Simulation summary

When Cd$_{3}$AsCl$_{3}$ in Pnma is calculated with r2SCAN+rVV10, the E(VB) − E(VB−1) is 0.00 eV.
We ran r2SCAN+rVV10 shifted to the HSE06 gap on Ra$_{2}$TeF$_{2}$ in I4/mmm and found that its direct optical absorption onset E$_{onset}$ at 1 μm⁻¹ is 3.47 eV, its calculated absorption edge offset above E$_{g}$ is 0.08 eV, its direct optical absorption onset E$_{onset}$ at 10 μm⁻¹ is 3.97 eV, its direct absorption coefficient at 589 nm is 0.00 per μm and its ideal solar cell efficiency for a 0.5 μm thick absorber with direct absorption only is 1.4 %.
When Y6Ni2Ga in Immm is calculated with r²SCAN, the N_4d(E$_{F}$) of Y in states/(eV·Y atom) is 0.90, the N_3d(E$_{F}$) of Ni in states/(eV·Ni atom) is 0.42, the N_4s(E$_{F}$) of Ga in states/(eV·Ga atom) is 0.031 and the N_4p(E$_{F}$) of Ga in states/(eV·Ga atom) is 0.28.
We ran HSE06 on Ni$_{2}$GeSe$_{3}$ in Cc and found that its calculated energy gap is 0.00 eV.
When V$_{3}$Al$_{2}$C in P4$_{1}$32 is calculated with r²SCAN, the vanadium electric field gradient (V$_{zz}$) is -7.40 ×10²¹ V/m², the (V$_{xx}$ − V$_{yy}$)/V$_{zz}$ at the V site is 0.99, the V NQCC (absolute value) is 9.31 MHz, the highest V NQR frequency is 1.78 MHz, the aluminum electric field gradient (V$_{zz}$) is -0.75 ×10²¹ V/m² and the (V$_{xx}$ − V$_{yy}$)/V$_{zz}$ at the Al site is 0.00.
We ran r2SCAN shifted to the HSE06 gap on K5BiO5 in C2/c and found that its n(0) is 1.75, its clamped-ion dielectric permittivity ε(∞) is 3.06, its index of refraction n for 589 nm light is 1.81, its birefringence in the long-wavelength limit is 0.046, its optical birefringence at 589 nm is 0.060 and its Abbe value is 16.
We ran r2SCAN+rVV10 on Ag$_{2}$PbSnCl$_{6}$ in R3 and found that its calculated E$_{g}$^dir (with SOC) is 2.73 eV.
When La$_{6}$Bi$_{3}$SbTe$_{2}$ in C2/m is calculated with r2SCAN+rVV10, the mean Bader basin volume V$_{Bader}$ of La is 24.9 Å3, the mean Bader basin volume V$_{Bader}$ of Bi is 46.4 Å3, the mean Bader basin volume V$_{Bader}$ of Sb is 45.4 Å3 and the mean Bader basin volume V$_{Bader}$ of Te is 44.3 Å3.